DFT results

| compound | space group | functional | bulk modulus [GPa] |
|---|---|---|---|
| BeHg3S2Se2 | R3m, rhombohedral | PET-MAD-S 1.6+D3(BJ) (machine-learned potential) | 57 |